Simulation summary

RPBE ΔSCF on r2SCAN+rVV10 geometries predicts that a C atom (in C6H18N3Ti; bonded to 3 H and N; C-N 1.44 Å) of the adsorbed product of the step Ti(NMe2)4 → Ti(NMe2)3* + NMe2* on clean Ta(110) (adsorbed at a surface density of 0.81 × 10¹⁴ per cm²) (remark: not checked against measurements; the product may have lower forms; the hole is probably overscreened in this small cell) has a core-level C 1s binding-energy shift (relative to C bonded to 3 H and N in gaseous Ti(NMe2)4, a mean over 8 such atoms, after adding the adsorbate-free surface's work function) of -0.48 eV. LAK with a full core hole on r2SCAN geometries gives an O atom (of a hydroxyl; neighbours Zn at 1.91 Å (which has 3 O), Zn at 1.95 Å (4 O); H at 0.968 Å; 0.97 Å from the defect) at interstitial H (charge +1; as a hydroxyl; nearest metals Zn at 2.5 Å, Zn at 2.6 Å, Ga at 3.3 Å, Zn at 3.4 Å and In at 3.4 Å) in InGaZnO4 (amorphous, low density, 5.24 g/cm³) (smeared by 1 eV, energy axis anchored to the peak position measured for ZnO) (remark: such values missed their lab check; a learned potential made the glass; includes a lasting rearrangement of the glass) an onset of the O K-edge absorption (where the cross-section reaches 0.25 Mb) of 533.08 eV, a centroid of the O K-edge absorption (over 528 to 548 eV) of 539.13 eV, a peak energy of the O K-edge absorption (1st of 2 peaks) of 536.2 eV and a peak energy of the O K-edge absorption (2nd of 2 peaks) of 540.8 eV. r2SCAN on r2SCAN+rVV10 geometries gives a surface Zr atom (bonded to 6 O, and to O of the adsorbate; 1.1 Å below the adsorbate-free surface's top heavy atom) beside reacted acetylacetone (enol) (split into C5H7O2 (on Zr) and H (on O)) on bare (001) surface of monoclinic ZrO2 (adsorbed at a surface density of 0.93 × 10¹⁴ per cm²) (remark: the surface is metastable, as it has a lower form; other products may be lower) a Bader charge of Zr (ground state) of 2.63 e and a Bader charge of Zr (with the core hole, counting its charge) of 2.68 e. r2SCAN+rVV10 gives SiH2I2 adsorbed on bare hexagonal La2O3(0001) (coverage 0.83 per nm², intact) (remark: not checked against measurements; at best metastable, as a reacted form is lower in r2SCAN+rVV10) an adsorption energy (negative if bound) of -1.44 eV. r2SCAN with semicore states gives a Zn atom (bonded to 4 O at 1.95 to 1.99 Å) (the higher in coupling of 2 such) in amorphous InZnO_x (In/Zn = 1/2) (defect-free, melt-quenched sample 7) (remark: such values missed their lab check; a learned potential made the glass) a quadrupole coupling C_Q of ⁶⁷Zn of 22.1 MHz. DFT-HSE06 gives La,H-codoped polar orthorhombic Hf0.5Zr0.5O2 (Pca2₁) with La on 3.12% of cation sites and H on 1.56% of anion sites (σ = 0, single SQS configuration, Zr16Hf15LaO63H) a mean static permittivity (at fixed strain) of 23.0, a static permittivity along the long axis a (at fixed strain) of 19.9, a static permittivity along b (at fixed strain) of 24.7 and a static permittivity along the polar axis c (at fixed strain) of 24.3. DLPNO-CCSD(T)/CBS//B3LYP-D4 plus ωB97M-V/SMD solvation gives wet-chemical scission of the aluminum silicate model compound Al(OH)2(H2O)–OSi(OH)3 at its Al–O bond by aqueous H2O2 along a pathway that conserves the O–O bond (1 M etchant, 3 more waters treated explicitly, bond from the metal to the incoming group forms first) (remark: this method missed its lab check; includes the metal's uptake of water; the metal may hold too few waters; forms with a further bridge, which can be much lower, were left out) a Gibbs energy of the third intermediate relative to the separated reactants (with the bond whole and a new group other than water on the metal, 25 °C) of 35.9 kJ/mol and a Gibbs energy of the fourth transition state relative to the separated reactants (Al-O breaks, 25 °C) of 48.8 kJ/mol. ωB97M-V//ωB97X-D3(BJ) gives the gas-phase formation of Ga(C2H5)I2 and C2H6 from Ga(C2H5)2I and HI by protonolysis a reaction enthalpy at 298 K of -138.1 kJ/mol, a Gibbs energy of reaction at 100 °C and 1 bar of -142.0 kJ/mol, a Gibbs energy of reaction at 200 °C and 1 bar of -142.9 kJ/mol, a Gibbs energy of reaction at 300 °C and 1 bar of -143.6 kJ/mol and a Gibbs energy of reaction at 400 °C and 1 bar of -144.1 kJ/mol. optB88-vdW//rev-vdW-DF2 predicts that AlCl3 adsorbed on Al/Ir-terminated IrAl(110) precovered with 2.9 CH2CHCH2 per nm² (1.02 nm² cell) (remark: the same calculation in rev-vdW-DF2 missed its lab check on clean surfaces) has an adsorption energy (negative if bound) of -2.52 eV and a change in adsorption energy from the clean surface (positive if weaker) of -0.44 eV. DFT-r2SCAN predicts that N_i at the Σ3 (111)[1-10] STGB in CsCl-type RuAl (1 solute atom per 0.62 nm²) (remark: not checked against measurements; the fracture surfaces are metastable) has a Rice-Wang change in the work of separation per solute atom (negative if embrittling) (solute at its most stable site on either fracture surface) of -1.87 eV, a change in the work of separation per area (solute at its most stable site on either fracture surface) of -0.49 J/m² and a free-surface segregation energy from an interstitial site in bulk RuAl (negative if bound) (solute at its most stable site on either fracture surface) of -1.63 eV. PBEsol on rescaled r2SCAN geometries predicts that a Cl interstitial defect (Cl_i) in titanium [No. 194] (energetically preferred site, Cl with 6 neighboring Ti, referenced to Cl2 gas) (remark: not checked against measurements) has a solution energy (without zero-point energy) of -0.72 eV and a solution energy (with zero-point energy from r2SCAN) of -0.67 eV. DFT-PBEsol gives the band of the symmetric N-C stretch of CH3 bonded to N (one mode per cell) at the reacting site after the step SiMe3* → SiMe2* + Me* (earlier: SiMe3(NMe2) dissociates at its bond to NMe2) on clean Ru(0001) (1.0 nm² surface cell) (remark: the product may have lower forms) a mean length of the stretching bonds of 1.456 Å. HSE06-D3(BJ)//r2SCAN+rVV10 gives the etch step *Ge + *OH + HCl(g) → *Ge-Cl + H2O(g) (HCl turning OH into H2O; once the site has reacted with 1 HCl) on bare rutile GeO2(110) (1.07 nm² cell) (remark: not checked against measurements; sensitive to the slab's thickness) an activation barrier (from the adsorbed state) of 0.12 eV, a transition-state energy (relative to the separated reactants) of -0.43 eV and a reverse barrier (from the adsorbed products) of 0.21 eV. r2SCAN+rVV10 predicts that HNMe2 adsorbed on AlN(0001), with three F for every four top Al atoms (non-dissociative adsorption, θ = 1.00 nm⁻²) (remark: the slab has an unscreened polarization field; a bond of the surface opens) has a deformation energy of the surface of 1.18 eV, a deformation energy of the adsorbate of 0.15 eV, an interaction energy of the deformed adsorbate and surface of -3.98 eV and a nonlocal dispersion term of the adsorption energy of -0.30 eV. rev-vdW-DF2 gives the TS for inward diffusion of H at Pd(111) (adsorbed H at 15.1 nm⁻² (9/cell), least-bound atom only, rest left on the surface, connecting its best site in the top 2.15 Å with its best site 2.15–4.3 Å into the slab) a height of H above the clean surface's top atoms of -2.16 Å, a distance from H to the nearest Pd of 1.69 Å, a distance from H to the nearest other H of the layer of 3.11 Å and a Bader charge of H of -0.02 e. r2SCAN+rVV10 gives the reaction Si-O + H2S → Si-SH + H-O of one molecule with one Si-O bond in hydrogen-free a-SiOC containing 9 at.% carbon (Si42C10O64 cell) (with the unreacted molecule near a typical 1.63 Å bond between the Si to be attacked (4 O neighbors) and the leaving O (2 Si neighbors, bond angle 134°)) (remark: the glass is a bond-switching model) a Bader charge of the attacked Si of 3.26 e, a Bader charge of the leaving O of -1.63 e, a Bader charge of the molecule's S of 0.07 e and a Bader charge of the transferred H of -0.02 e. DD-PBE0 on r2SCAN+rVV10 geometries predicts that Be-substituted rocksalt ZnO (4 Be_Zn per 16-f.u. cell) (single SQS, zero stress, space group P1) (remark: not checked against measurements; the rock-salt cell is probably only metastable; the rock-salt cell is far from its ideal form; functionals give different forms of the rock-salt cell) has a calculated band gap of 3.47 eV. HSE06 at r2SCAN's lattice predicts that Si on Hf's site next to Sr on Hf's site in HfZrO4 [Pc] (polar orthorhombic phase, Hf and Zr in alternate (001) planes, charge -2, C1 symmetry, local vibrational mode: the 2nd highest of 3) (remark: its lab check passed, but had no case like this) has a harmonic wavenumber of 848 cm-1. RPBE//r2SCAN+rVV10 predicts that a neutral O atom on P's site in bare InP(001)(2×4) mixed-dimer surface (2.77 nm² supercell) (remark: r2SCAN+rVV10 missed its lab check) has a segregation energy from the seventh atomic layer to the third atomic layer (negative if favourable) of -0.61 eV and a segregation energy from the seventh atomic layer to the fifth atomic layer (negative if favourable) of -0.21 eV. r2SCAN+rVV10 predicts that the etch step (*Ge)2(*GeH)GeH + F2(g) → (*Ge)(*GeH)GeHF + *GeF (F2 breaking the Ge-Ge back bond) on dimerized Ge(100)-(2×1) with one terminal Ge-H bond per dimer atom (cell area 1.28 nm²) has a zero-point correction to the reaction energy (from the separated reactants to the product) of 0.04 eV. ωB97X-D3(BJ) gives gaseous Al(NHSi(OSiH3)3)(CH3)2 a dipole moment of 0.85 D. r2SCAN on HSE06 geometries gives a Re-for-Ga substitution (Re_Ga) in α-gallium nitride (charge +2, spin 1, about C3v symmetry, nucleus: N with 4 Ga at 1.93 to 1.96 Å, 4.95 Å from the atom with the most spin, mean of 3 alike) (remark: in a test radical the isotropic part was over 25% off the all-electron value) an isotropic ¹⁴N hyperfine coupling a of 0.82 MHz and an axial ¹⁴N hyperfine coupling b (A∥ = a + 2b) of 0.17 MHz. LAK on r2SCAN geometries gives an In atom (bonded to 5 O at 2.08 to 2.25 Å) in amorphous oxide with a metal composition of In:Ga:Zn = 2:1:3 (defect-free, melt-quenched sample 3) (remark: such values missed their lab check, which had only other elements; a learned potential made the glass) a quadrupole coupling C_Q of ¹¹⁵In of 102 MHz. HSE06+D3(BJ) predicts that a near-interface Se vacancy with one extra H atom in the a-Al2O3/1L WSe2 stack (interface 1, 1.6 Å deep in the monolayer WSe2) (remark: one site in one model; includes a wider rearrangement of the stack; the passivant doesn't stay bonded at the defect; the defect moves or rebonds away from this site; its depth differs with its charge; not checked against measurements) has a binding energy (positive if bound) relative to a free H atom (charge 0 before and after) of 2.75 eV, a binding energy (positive if bound) relative to a free H atom (Fermi level at the VBM of monolayer WSe2) of 3.74 eV and a binding energy (positive if bound) relative to a free H atom (Fermi level at mid-gap of monolayer WSe2) of 2.87 eV.